When a regular Si-N bond near the interface of Si$_{3}$N$_{4}$ on Si(001) (1.7 Å into the amorphous Si3N4 from interface 2, total charge 0, reaction: among the atoms of Si-N + H2, a step that breaks H-H and forms Si-H and N-H) is calculated with r2SCAN + transition-state theory with a kT/h prefactor (remark: one path at one site in one model; a more direct path may be much lower; not checked against measurements), the log10(k$_{forward}$ [s⁻¹]), ZPE included, at 125 °C is -17.9, the log10(k$_{forward}$ [s⁻¹]), ZPE included, at 400 °C is -5.1, the log10 of the ZPE-corrected reverse rate constant in s⁻¹ at 125 °C is -0.1 and the log10 of the ZPE-corrected reverse rate constant in s⁻¹ at 400 °C is 5.5. We ran r2SCAN+rVV10 on the reaction Si-N + HBr → Si-Br + H-N of one molecule with one Si-N bond in amorphous SiBCN with 8% H (modelled as Si28B24N54C8H10) (at one 1.66 Å bond picked as typical, with the attacked Si bonded to 3 N and 1 C, and the leaving N to 1 B and 1 Si at an angle of 144° to the bond) (remark: the glass is a bond-switching model; this glass's gap and easiest reactions may be those of defects; the molecule splits at another bond first; the attacked bond doesn't fully break) and found that its calculated supercell band gap at Γ in the product state is 2.72 eV. When the aqueous cleavage of the Si-N bond of Si(NH2)F2-N(SiH3)2 (a cluster model of silicon nitride) by water (helped by H3PO4) (3 further explicit waters, etchant at 1 mol/L, associative path) is calculated with r2SCAN-D4/SMD//B3LYP-D4 (remark: this method missed its lab check; probably overstates the barrier, as another protonated group would leave first; another of the molecules may react from a side branch more easily; ωB97M-V's Si-N barriers are far below those from measured etch rates), the activation free energy at 25 °C (largest rise from the reactants or any earlier minimum) is 35.2 kJ/mol and the log10 of the Eyring rate constant per bond (s⁻¹) at 25 °C and 1 M etchant is 6.6. When the reaction H2O* + O* → 2 OH* on Si-terminated Mo3Si(110) precovered with 11.8 O per nm² (supercell area of 1.35 nm²) is calculated with optB88-vdW//rev-vdW-DF2 (remark: the same calculation in rev-vdW-DF2 missed its lab check on clean surfaces' barriers; the layer has a lower arrangement that the search missed; the surface itself rearranges; the layer rearranges into a higher form than its reference, and a lower one may exist; the top lies below the separated reactants or products), the ΔE$_{TS}$ relative to the clean surface (gas-phase reference for both) is -0.20 eV. We ran HSE06 on the S$_{\mathrm{O}}$–C$_{\mathrm{O}}$ pair in alpha-quartz silicon(IV) oxide [P3$_{2}$21, #154] (charge +1, spin 1/2, about C1 symmetry, nucleus: Si with 3 O at 1.58 to 1.60 Å and 1 S at 2.27 Å, 3.61 Å from the atom with the most spin) (remark: the isotropic part lacks core polarization) and found that its ²⁹Si A-tensor principal component of least magnitude is -67.2 MHz, its intermediate-magnitude principal value of the ²⁹Si hyperfine tensor is -67.5 MHz and its ²⁹Si principal hyperfine coupling constant of largest magnitude is -84.8 MHz. When H_i near the SiO$_{2}$/Si$_{0.5}$Ge$_{0.5}$(001) interface, Si$_{0.5}$Ge$_{0.5}$ strained to Si (0.6 Å into the amorphous SiO2 from interface 1, bonded to 2 Si at charge +1, bonded to 1 Si at charge -1, Fermi level at the VBM of Si0.5Ge0.5, against H2 molecules) is calculated with HSE06 (remark: one site in one model; its rebonding leaves an atom further out short of a bond; not checked against measurements), the formation energy, charge state 0 is 1.38 eV and the formation energy, charge state -1 is 1.47 eV. We ran HSE06 on Cu$_{\mathrm{Hf}}$ in 1T-hafnium(IV) sulfide [P$\bar{3}$m1, #164] (remark: less sure for a partly filled d or f shell; this method missed its lab check) and found that its (-/+) defect level above the top of the valence band is 0.18 eV and its (-/+) defect level below the bottom of the conduction band is 1.69 eV. We ran RPBE//rev-vdW-DF2 on the surface reaction HCOOH(ads) → CHOH(ads) + O(ads) on Cp-covered Ir(111) (1.9 Cp nm⁻²) (supercell area of 1.61 nm²) (remark: the layer has a lower arrangement that the search missed) and found that its reverse activation barrier from the separately adsorbed products is 0.58 eV.